{"compound": "titanium molybdenum nitride (TiMoN)", "space_group": "P4/nmm", "method": "rVV10", "cell volume per atom [Å^3/atom]": 12.2}
{"compound": "NbCu2 intermetallic", "space_group": "P6/mmm", "method": "r²SCAN", "cell volume per atom [Å^3/atom]": 13.5}